Simulation summary

Ti3C2As (space group P63/mmc), (10-11) surface
functional: r2SCAN
surface energy: 1.91 J/m2

Sr₂CaMoO₆ (space group P2₁/c), (113̄) surface
functional: r2SCAN
surface energy: 1.04 J/m2